crystal & system & functional & remark & result \\
\hline
a-C:H network whose H atomic fraction is 36% (represented by C₉₆H₅₄) & one CO molecule, at one cell's bottleneck, centred 1.75 Å from the nearest atom of the undisturbed glass, closest contact O to H 1.78 Å, at the transition state & r2SCAN+rVV10 & the glass is a bond-switching model; for the intact gas, which may also react with the glass & highest harmonic frequency of the guest (host atoms fixed) 1980 cm^-1; harmonic wavenumber ν̃ of the 2nd highest guest mode in a rigid glass matrix 480 cm^-1; harmonic vibrational frequency of the guest's 3rd highest mode with the glass atoms frozen 390 cm^-1; guest harm. vib. freq. (4th highest, glass fixed) 330 cm^-1; guest harm. vib. freq. (5th highest, glass fixed) 220 cm^-1 \\
amorphous SiO2 of ordinary density, built by bond switching & one CH4 molecule, at one cell's bottleneck, in a ring of 10 Si and 10 O atoms, centred 2.54 Å from the nearest atom of the undisturbed glass, closest contact H to O 2.16 Å, at the transition state & r2SCAN+rVV10 & the glass is a bond-switching model & guest harm. vib. freq. (7th highest, glass fixed) 1350 cm^-1; guest harm. vib. freq. (8th highest, glass fixed) 1340 cm^-1; guest harm. vib. freq. (9th highest, glass fixed) 1320 cm^-1; guest harm. vib. freq. (10th highest, glass fixed) 470 cm^-1; guest harm. vib. freq. (11th highest, glass fixed) 330 cm^-1; guest harm. vib. freq. (12th highest, glass fixed) 300 cm^-1 \\
Si₂₇C₁₈O₄₅H₅₄ model of organosilicate glass (SiCOH) with a methyl-to-silicon ratio of 2:3 & one H2O molecule, at one cell's lowest site, centred 2.63 Å from the nearest atom of the undisturbed glass, closest contact H to O 2.05 Å, at rest & r2SCAN+rVV10 & the glass is a bond-switching model & guest harm. vib. freq. (7th highest, glass fixed) 130 cm^-1; guest harm. vib. freq. (8th highest, glass fixed) 100 cm^-1; guest harm. vib. freq. (9th highest, glass fixed) 60 cm^-1 \\
amorphous SiCN:H with a hydrogen content of 21 at.% (simulation cell Si₄₆N₃₂C₂₆H₂₈) & one NH3 molecule, at one cell's bottleneck, in a ring of 9 Si, 4 C and 5 N atoms, centred 1.39 Å from the nearest atom of the undisturbed glass, closest contact H to H 1.69 Å, at the transition state & r2SCAN+rVV10 & the glass is a bond-switching model; for the intact gas, which may also react with the glass & guest harm. vib. freq. (7th highest, glass fixed) 650 cm^-1; guest harm. vib. freq. (8th highest, glass fixed) 500 cm^-1; guest harm. vib. freq. (9th highest, glass fixed) 400 cm^-1; guest harm. vib. freq. (10th highest, glass fixed) 390 cm^-1; guest harm. vib. freq. (11th highest, glass fixed) 330 cm^-1 \\